Calculated properties

When La3O4Br [P4/mmm] is calculated with r2SCAN, the density is 5.795 g/cm³, the mean distance to the nearest neighbour is 2.498 Å, the lattice constant a is 4.107 Å, the lattice constant c is 9.525 Å and the mean distance from the La site to its first shell of neighbours is 2.415 Å.
We ran r2SCAN on SrSnN2O8 [C2/m] and found that its density is 4.294 g/cm³, its mean distance to the nearest neighbour is 1.518 Å, its lattice constant a is 7.604 Å, its lattice constant b is 4.923 Å, its lattice constant c is 7.533 Å and its β of the conventional cell is 96.43 °.
We ran r2SCAN on WAl [Pmma] and found that its density is 11.47 g/cm³, its mean distance to the nearest neighbour is 2.704 Å, its lattice constant a is 4.564 Å, its lattice constant b is 2.704 Å, its lattice constant c is 4.948 Å and its mean distance from the Al site to its 12 nearest neighbours is 2.789 Å.
We ran r2SCAN on full-Heusler TaFe2Al [Fm-3m] (biaxially strained by +1.6% in the (110) plane) and found that its density is 10.28 g/cm³, its mean distance to the nearest neighbour is 2.538 Å, its shortest distance from Ta to its first shell of neighbours is 2.540 Å, its longest distance from Ta to its first shell of neighbours is 2.580 Å and its strain normal to the (110) plane is -0.925 %.
When Li2PbGeTe2SSe [Cm] is calculated with HSE06, the density is 5.095 g/cm³, the mean distance to the nearest neighbour is 2.482 Å, the lattice constant a is 8.645 Å, the lattice constant b is 10.18 Å, the lattice constant c is 6.417 Å and the β of the conventional cell is 130.4 °.
We ran r2SCAN on cubic silicon nitride (under uniaxial strain of +2.4% in the [001] direction) and found that its density is 3.985 g/cm³, its mean distance to the nearest neighbour is 1.807 Å, its shortest distance from Si to its first shell of neighbours is 1.781 Å, its longest distance from Si to its first shell of neighbours is 1.914 Å and its mean transverse strain is -0.592 %. In experiments on unstrained Si3N4 (γ, Fd-3m), the density is 3.93 g/cm³ (structural data).
When LaSeS [Cm] is calculated with r2SCAN, the density is 4.895 g/cm³, the mean distance to the nearest neighbour is 2.671 Å, the lattice constant a is 14.86 Å, the lattice constant b is 4.294 Å, the lattice constant c is 5.757 Å and the β of the conventional cell is 112.6 °.
When SrMgGa2Al [I-4m2] is calculated with r2SCAN, the density is 4.170 g/cm³, the mean distance to the nearest neighbour is 2.777 Å, the lattice constant a is 4.397 Å, the lattice constant c is 11.47 Å and the mean distance from the Ga site to its 5 nearest neighbours is 2.682 Å.
We ran r2SCAN on Ag2CuAsTe4 [I-4] and found that its density is 6.040 g/cm³, its mean distance to the nearest neighbour is 2.615 Å, its lattice constant a is 6.322 Å, its lattice constant c is 11.89 Å and its mean distance from the Te site to its 4 nearest neighbours is 2.688 Å.
We ran r2SCAN on mercury telluride [F-43m] (biaxially strained by -1.2% in the (001) plane) and found that its density is 7.717 g/cm³, its mean distance to the nearest neighbour is 2.842 Å, its shortest distance from Te to its first shell of neighbours is 2.842 Å, its longest distance from Te to its first shell of neighbours is 2.842 Å and its strain normal to the (001) plane is 1.655 %. Measurements on unstrained HgTe (F-43m) find a density of 8.17 g/cm³.
When GaBr2I [P63/mmc] is calculated with r2SCAN, the density is 3.616 g/cm³, the mean distance to the nearest neighbour is 2.828 Å, the lattice constant a is 4.682 Å, the lattice constant c is 17.24 Å and the mean distance from the Ga site to its 6 nearest neighbours is 3.133 Å.
When Zr3Ir6Fe2Co [C2/m] is calculated with PBEsol, the density is 15.18 g/cm³, the mean distance to the nearest neighbour is 2.705 Å, the lattice constant a is 9.417 Å, the lattice constant b is 5.529 Å, the lattice constant c is 6.717 Å and the β of the conventional cell is 91.52 °.
We ran HSE06 on K2SeCl4 [I4/mmm] and found that its density is 2.266 g/cm³, its mean distance to the nearest neighbour is 2.689 Å, its lattice constant a is 7.237 Å, its lattice constant c is 8.367 Å and its mean distance from the Se site to its 4 nearest neighbours is 2.442 Å.
When Cd3BeS3Te [P3m1] is calculated with r2SCAN, the density is 4.761 g/cm³, the mean distance to the nearest neighbour is 2.422 Å, the lattice constant a is 4.092 Å, the lattice constant c is 13.71 Å and the mean distance from the Be site to its 4 nearest neighbours is 2.341 Å.
We ran HSE06 on SrCaSn2O6 [Imm2] and found that its density is 5.938 g/cm³, its mean distance to the nearest neighbour is 2.123 Å, its lattice constant a is 5.689 Å, its lattice constant b is 7.977 Å, its lattice constant c is 5.682 Å and its mean distance from the Ca site to its 5 nearest neighbours is 2.429 Å.
We ran r2SCAN on Pd2AuCu3 [P4/mmm] and found that its density is 12.21 g/cm³, its mean distance to the nearest neighbour is 2.594 Å, its lattice constant a is 3.046 Å, its lattice constant c is 8.804 Å and its mean distance from the Au site to its 8 nearest neighbours is 2.645 Å.
We ran r2SCAN on Co3RhSi8 [P422] and found that its density is 5.618 g/cm³, its mean distance to the nearest neighbour is 2.365 Å, its lattice constant a is 5.480 Å, its lattice constant c is 4.965 Å, its mean distance from Co to its 10 nearest neighbours is 2.409 Å and its mean distance from Rh to its 10 nearest neighbours is 2.487 Å.
When Ba2P2O7 [C2/m] is calculated with r2SCAN, the density is 4.057 g/cm³, the mean distance to the nearest neighbour is 1.737 Å, the lattice constant a is 7.492 Å, the lattice constant b is 10.09 Å, the lattice constant c is 4.909 Å and the β of the conventional cell is 98.26 °. As measured, Ba2P2O7 (orthorhombic, Pnma) has a density of 3.9 g/cm³ (293 K).
We ran r2SCAN+rVV10 on PbGeS2 [Amm2] and found that its density is 6.327 g/cm³, its mean distance to the nearest neighbour is 2.559 Å, its lattice constant a is 4.052 Å, its lattice constant b is 3.983 Å, its lattice constant c is 11.19 Å and its mean distance from the Ge site to its first shell of neighbours is 2.288 Å.
When CaZnBr2 [R-3m] is calculated with r2SCAN, the density is 2.951 g/cm³, the mean distance to the nearest neighbour is 3.195 Å, the lattice constant a is 4.211 Å and the mean distance from the Zn site to its 12 nearest neighbours is 4.148 Å.
When RhCu3 [Pmm2] is calculated with r2SCAN, the density is 9.993 g/cm³, the mean distance to the nearest neighbour is 2.531 Å, the lattice constant a is 2.707 Å, the lattice constant b is 4.199 Å, the lattice constant c is 4.293 Å and the mean distance from the Rh site to its 12 nearest neighbours is 2.592 Å.
When Li2AgAuSnS4 [I222] is calculated with r2SCAN, the density is 4.763 g/cm³, the mean distance to the nearest neighbour is 2.489 Å, the lattice constant a is 5.993 Å, the lattice constant b is 6.280 Å, the lattice constant c is 10.48 Å and the mean distance from the Sn site to its 4 nearest neighbours is 2.418 Å.
We ran r2SCAN on Rb2LaBiTe4 [P2/m] and found that its density is 5.290 g/cm³, its mean distance to the nearest neighbour is 3.322 Å, its lattice constant a is 8.111 Å, its lattice constant b is 4.679 Å, its lattice constant c is 8.934 Å and its β of the conventional cell is 107.6 °.
When VPt2 [I4/mmm] is calculated with r2SCAN, the density is 16.57 g/cm³, the mean distance to the nearest neighbour is 2.647 Å, the lattice constant a is 3.260 Å, the lattice constant c is 8.322 Å and the mean distance from the V site to its 10 nearest neighbours is 2.693 Å.
When Mo3Al [Cmcm] is calculated with r2SCAN, the density is 8.520 g/cm³, the mean distance to the nearest neighbour is 2.682 Å, the lattice constant a is 6.184 Å, the lattice constant b is 8.845 Å, the lattice constant c is 4.487 Å and the mean distance from the Mo site to its 14 nearest neighbours is 2.893 Å. In the lab, Mo3Al (Pm-3n) shows a density of 8.619 g/cm³ (X-ray).
When VRe [Pm-3m] is calculated with r2SCAN, the density is 14.29 g/cm³, the mean distance to the nearest neighbour is 2.616 Å, the lattice constant a is 3.021 Å and the mean distance from the Re site to its 8 nearest neighbours is 2.616 Å.
We ran HSE06+D3 on helium [Pm-3n] (remark: doubtful: two programs disagree under rVV10) and found that its density is 0.184 g/cm³, its mean distance to the nearest neighbour is 3.404 Å, its lattice constant a is 6.614 Å and its mean distance from the He site to its first shell of neighbours is 3.811 Å.
We ran rVV10 on arsenic trisulfide [Pnma] and found that its density is 3.606 g/cm³, its mean distance to the nearest neighbour is 2.337 Å, its lattice constant a is 11.38 Å, its lattice constant b is 3.630 Å, its lattice constant c is 10.96 Å and its mean distance from the As site to its first shell of neighbours is 2.506 Å. As measured, As2S3 (orpiment, P21/c) has a density of 3.49 g/cm³ (specific gravity).
We ran r2SCAN on CaRuRhP2 [I-4m2] and found that its density is 6.429 g/cm³, its mean distance to the nearest neighbour is 2.498 Å, its lattice constant a is 4.002 Å, its lattice constant c is 9.867 Å and its mean distance from the Ca site to its 16 nearest neighbours is 3.132 Å.
We ran r2SCAN on potassium peroxydicarbonate [R-3c] and found that its density is 1.892 g/cm³, its mean distance to the nearest neighbour is 1.566 Å, its lattice constant a is 5.553 Å, its lattice constant c is 19.54 Å and its mean distance from the K site to its 6 nearest neighbours is 2.735 Å.
We ran PBEsol on RhSn [P63/mmc] and found that its density is 9.800 g/cm³, its mean distance to the nearest neighbour is 2.665 Å, its lattice constant a is 3.906 Å, its lattice constant c is 5.685 Å and its mean distance from the Sn site to its 6 nearest neighbours is 2.665 Å.
We ran r2SCAN on InGa4N5 [I-4m2] and found that its density is 6.343 g/cm³, its mean distance to the nearest neighbour is 1.974 Å, its lattice constant a is 3.242 Å, its lattice constant c is 23.10 Å and its mean distance from the N site to its 4 nearest neighbours is 1.992 Å.